First-principles data

* rhombohedral Ge₄As₂Te₇(0001) on a trigonal BaMg₂As₂(0001) substrate: r2SCAN+rVV10 work of separation W_sep 0.467 J/m2, minimum distance across the interface d_min 2.94 Å
* hexagonal MoSe₂(0001) on an antifluorite Na₂O(111) substrate: r2SCAN+rVV10 work of separation W_sep 0.340 J/m2, minimum distance across the interface d_min 3.04 Å, interface dipole potential step ΔV 1.26 eV
* tetragonal Ba₂HfS₄(101) on tetragonal InPS₄(100): r2SCAN+rVV10 with HSE06 band edges band offset VBM(Ba₂HfS₄) − VBM(InPS₄) 1.11 eV, band offset CBM(Ba₂HfS₄) − CBM(InPS₄) -0.735 eV
* tetragonal NbAs(101) deposited on cubic ZrO₂(111): r2SCAN+rVV10 with HSE06 band edges (remark: this method failed a lab check: a barrier's change between two metals on one substrate) n-type Schottky barrier height 1.21 eV, p-type Schottky barrier height 3.79 eV
* cubic AgCl(100) on a trigonal SnSe₂(0001) substrate, fit 2: r2SCAN+rVV10 work of separation W_sep 0.402 J/m2, minimum distance across the interface d_min 2.87 Å, interface dipole potential step ΔV 0.309 eV
* P4/nmm LaOF(100) on Fm-3m Mg2Si(111): r2SCAN+rVV10 work of separation W_sep 1.14 J/m2, minimum distance across the interface d_min 2.00 Å, interface dipole potential step ΔV -1.81 eV
* tetragonal W₅Si₃(110) on a cubic CdSe(110) substrate: r2SCAN+rVV10 minimum distance across the interface d_min 2.41 Å, interface dipole potential step ΔV 0.134 eV
* cubic InP(110) on cubic Lu₂O₃(110): r2SCAN+rVV10 with HSE06 band edges band offset VBM(InP) − VBM(Lu₂O₃) 1.86 eV, band offset CBM(InP) − CBM(Lu₂O₃) -2.48 eV
* trigonal La₂O₃(0001) on a hexagonal CaIn₂P₂(0001) substrate: r2SCAN+rVV10 work of separation W_sep 0.600 J/m2, minimum distance across the interface d_min 2.83 Å, interface dipole potential step ΔV -1.10 eV
* Ni(001) on LiNbO3(11−20) (lithium niobate structure): r2SCAN+rVV10 with HSE06 band edges n-type Schottky barrier height 1.27 eV
* Fm-3m Pt(111) on P-3m1 La2O2S(01-11): r2SCAN+rVV10 minimum distance across the interface d_min 2.07 Å, interface dipole potential step ΔV 2.04 eV
* monoclinic Zr₆C₅ [C2/m, No. 12]: r2SCAN mass density 6.39 g/cc, formation energy ΔEcp relative to the most competing phases -15 meV per atom, cohesive energy 7.54 eV/atom, density of states at the Fermi level 0.23 per eV per atom
* Sn(100) on top of VN(110): r2SCAN+rVV10 work of separation W_sep 1.80 J/m2, work of adhesion (capped at twice the metal surface energy) 1.19 J/m2, Young–Dupré contact angle 0 degrees, interlayer distance at the interface 2.23 Å
* orthorhombic AgCu₂PS₄(110) on tetragonal Ca₄As₂O(001): r2SCAN+rVV10 with HSE06 band edges band offset VBM(AgCu₂PS₄) − VBM(Ca₄As₂O) -1.11 eV, band offset CBM(AgCu₂PS₄) − CBM(Ca₄As₂O) -0.479 eV
* trigonal MgI₂(0001) on a cubic BaSnO₃(100) substrate: r2SCAN+rVV10 work of separation W_sep 0.309 J/m2, minimum distance across the interface d_min 3.36 Å, interface dipole potential step ΔV -0.431 eV
* Fm-3m K2SiF6(110) on Fd-3m Ge(110): r2SCAN+rVV10 with HSE06 band edges band offset VBM(K₂SiF₆) − VBM(Ge) -6.09 eV, band offset CBM(K₂SiF₆) − CBM(Ge) 3.45 eV